Calculated properties

BaPtP [P-6m2] was studied in r2SCAN, for the best-conducting or the mean polarisation, where its photon energy at which transitions between bands give an ε2 of 1 for the best-conducting or the mean polarisation equals 0.81 eV and its energy of the lowest plasmon for the best-conducting or the mean polarisation equals 12.19 eV.
Within r2SCAN+rVV10, for the best-conducting or the mean polarisation, lutetium monotelluride [P6₃/mmc, No. 194] is found to have a photon energy at which transitions between bands give an ε2 of 1 for the best-conducting or the mean polarisation of 0.42 eV and an energy of the lowest plasmon for the best-conducting or the mean polarisation of 16.69 eV.
Within r2SCAN+rVV10, for the best-conducting or the mean polarisation, K2BH4 [P3m1] is found to have a photon energy at which transitions between bands give an ε2 of 1 for the best-conducting or the mean polarisation of 6.94 eV and an energy of the lowest plasmon for the best-conducting or the mean polarisation of 2.12 eV.
BaGeSiF [P4/nmm, No. 129] was studied in r2SCAN+rVV10, for the best-conducting or the mean polarisation, where its photon energy at which transitions between bands give an ε2 of 1 for the best-conducting or the mean polarisation equals 0.40 eV and its energy of the lowest plasmon for the best-conducting or the mean polarisation equals 2.45 eV.
MoW₂NbS₈ [Pmm2, No. 25] was studied in r2SCAN, for the best-conducting or the mean polarisation, where its photon energy at which transitions between bands give an ε2 of 1 for the best-conducting or the mean polarisation equals 0.49 eV and its energy of the lowest plasmon for the best-conducting or the mean polarisation equals 9.18 eV.
3R-tantalum(IV) selenide [R3m, No. 160] was studied in r2SCAN+rVV10, for the best-conducting or the mean polarisation, where its photon energy at which transitions between bands give an ε2 of 1 for the best-conducting or the mean polarisation equals 1.24 eV and its energy of the lowest plasmon for the best-conducting or the mean polarisation equals 0.70 eV.
Within r2SCAN+rVV10, for the best-conducting or the mean polarisation, Cu₂CaNaO₄ [Amm2, No. 38] is found to have a photon energy at which transitions between bands give an ε2 of 1 for the best-conducting or the mean polarisation of 0.31 eV and an energy of the lowest plasmon for the best-conducting or the mean polarisation of 2.11 eV.
Within r2SCAN+rVV10, for the best-conducting or the mean polarisation, ZrLiSe₂ [P3̄m1, No. 164] is found to have a photon energy at which transitions between bands give an ε2 of 1 for the best-conducting or the mean polarisation of 0.56 eV and an energy of the lowest plasmon for the best-conducting or the mean polarisation of 1.59 eV.